Computed values

DFT (PBEsol) gives cesium silver fluoride (Cs$_{2}$AgF$_{4}$) (Cmce) a spin moment of Ag of 0.44 μB.